When a 2D slab of SiGe₃H (Cl substitution at the outermost H sites) is calculated with HSE06, the electron affinity is 5.3 eV.